ordered Cu2Ge0.125Si0.875Se2S (Pm) | r2SCANh | theoretical energy gap including spin-orbit interaction: 1.40 eV | ρ: 4.95 g/cm³ | energy relative to the most stable decomposition products: 27 meV/atom
Ca2PtO4 (Pbam), (111) surface | r2SCAN meta-GGA | specific surface energy: 1.52 J/m²
YScO2 (R-3m) | r2SCAN meta-GGA | formation energy: -3.17 eV/atom
NbWMo (Fmm2), (001) surface | RPBE | H adsorption energy (RPBE): -0.73 eV | N adsorption energy (RPBE): -1.52 eV | RPBE adsorption energy difference E_ads(H) − E_ads(N): 0.795 eV